DFT results

GaF₃(011̄2) slab at its fivefold-coordinated site, ligand transfer F* + SiCl3(CH3) → Cl* + SiFCl2(CH3), which hands Cl to a top Ga atom (originally bonded to 5 F), simulation cell with a 2.01 nm² cross-section parallel to the surface / transition-state theory on RPBE//r2SCAN+rVV10 (remark: r2SCAN+rVV10 missed its lab check on barriers) / log10 of the rate of crossing the barrier in s⁻¹ (from the gas at 1 Torr, per free site, 150 °C): -11.6 / log10 of the rate of crossing the barrier in s⁻¹ (from the gas at 1 Torr, per free site, 250 °C): -9.4 / log10 of the rate of crossing the barrier in s⁻¹ (from the gas at 1 Torr, per free site, 350 °C): -7.9
H-Ge(110) surface with each top Ge atom singly terminated, etch step (*Ge)(*GeH)2GeH + HCl(g) → (*GeH)2GeHCl + *GeH (HCl breaking the Ge-Ge back bond), computational cell spanning 1.36 nm² in the surface plane / transition-state theory on r2SCAN+rVV10 (remark: this method missed its lab check on barriers) / log10 of the rate of crossing the barrier in s⁻¹ (from the gas at 1 Torr, per free site, 25 °C): -27.6 / log10 of the rate of crossing the barrier in s⁻¹ (from the gas at 1 Torr, per free site, 250 °C): -14.3 / log10 of the rate of crossing the barrier in s⁻¹ (from the gas at 1 Torr, per free site, 600 °C): -7.1 / log10 of the rate constant of crossing the barrier in s⁻¹ (from the adsorbed state, 25 °C): -20.7